## La2MgNbO6 in P2_1/c, He interstitial (He_i)
r2SCAN meta-GGA results
interstitial helium binding energy: -1.80 eV
effective volume of one added helium atom: 6.0 Å^3
net spin moment change of the simulation cell after inserting one helium atom: 0.00 μB

## Cu9Au5 in R-3m
r2SCAN meta-GGA results
magnetic moment per atom: 0.00 μB per atom

## Mg3Rh3Ga in Cmmm, (110)-oriented surface, another cut
r2SCAN meta-GGA results
E_surf: 1.35 J/m²

## Hf3S in Cmcm, (170)-oriented surface
r2SCAN meta-GGA results
E_surf: 1.69 J/m²

## LaPdAs in P6_3/mmc, (10-12)-oriented surface
r2SCAN meta-GGA results
workfunction: 3.30 eV

## Mg2ZnAs2 in Ibca, (010)-oriented surface
r²SCAN+rVV10 results
E_surf: 1.08 J/m²

## SrCa7V8O16 in C2
r2SCAN meta-GGA results
mean atomic volume: 11.6 Å³/atom

## Zr6F in P-31m, no spin
r2SCAN meta-GGA results
mean atomic volume: 20.9 Å³/atom

## Li2UO4 in Pnma
r2SCAN meta-GGA results
K_0: 80 GPa

## ZrTa5C5 in Cm, (021)-oriented surface, sites: 2
the study of adsorption in the RPA (on RPBE's orbitals and structures) results
E_top − E_other for CO (RPA, most favorable other site): 0.21 eV

## NaBC in P6_3/mmc, (0001)-oriented surface
r²SCAN+rVV10 results
E_surf: 1.00 J/m²

## Ru4AlGe3 in P4/mmm
r2SCAN meta-GGA results
magnetic moment per atom: 0.00 μB per atom

## YScO2(O2) in Cm
DD-r²SCANH with spin-orbit coupling results
computed band gap: 6.43 eV

## Ag16Mg7Ga8SnF56 in C2/m
HSE06 hybrid DFT results
computed SOC-corrected band gap: 2.68 eV

## Sr2Cu2HfSe5 in C2/m
HSE06 hybrid DFT results
computed band gap: 0.75 eV

## Ag8Rh7SbS16 in Cm
r²SCANh results
mean atomic volume: 19.8 Å³/atom

## clinopyroxene MgGeO3 in C2/c, neutral missing O atom (v_O)
r2SCAN meta-GGA results
vacancy-induced change in total magnetic moment: 0.00 μB

## Sr7MnRh8Te8O48 in C2
r2SCAN meta-GGA results
elastic shear modulus: 45 GPa
E: 118 GPa

## Fe7Ti3O15 in Cc
r²SCAN+U results
magnetic moment per atom: 0.00 μB per atom

## Hf4BN2 in C2/m, (31-1) surface
r2SCAN meta-GGA results
workfunction: 3.52 eV

## beta-Si3N4, Cr dopant on a Si site (Cr_Si)
the study of a defect (r²SCAN, against HSE06's band edges) results
E_form (mid-gap Fermi level, growth conditions favoring the defect): 1.96 eV

## AgHg2InSe4 in Cm, (20-1)-oriented surface
r2SCAN meta-GGA results
E_surf: 0.20 J/m²

## beta-SrCN2
r²SCAN+rVV10 results
elastic shear modulus: 10 GPa
E: 28 GPa

## SrMg8Ga4 in I4/mmm
BEEF-vdW results
enthalpy of formation: -0.16 eV/atom